DFT results

When Hf₅Mn₄Cu (P4/mmm) is calculated with N12, the volume is 15.5 Å³ per atom. When silane (I4̄3m) (-1.6% biaxial strain in the (111) plane) is calculated with optPBE-vdW, the volume is 13.7 Å³ per atom. When AgFe2SbTe4 (Ama2) is calculated with DFT-r2SCAN (remark: not the ground state), the volume is 32.3 Å³ per atom. We ran DFT-r2SCAN on SrNbNO₂ (Ima2) (at 5 GPa) and found that its volume is 13.0 Å³ per atom. We ran rigid-ion Morse (force field) on Sr3Al2O6 (I4/mmm) (+2.4% biaxial strain in the (100) plane) and found that its volume is 13.2 Å³ per atom. We ran HSE06+D3 on LaFCl₂ (R3m) (at 2 GPa) and found that its volume is 22.6 Å³ per atom. When Re2MoTe6 (C2/m) (at 6 GPa) is calculated with rev-vdW-DF2, the volume is 22.3 Å³ per atom. We ran DFT-r2SCAN on Mn₅Fe₂Pd₇ (P4/mmm) (remark: not the ground state) and found that its volume is 14.8 Å³ per atom.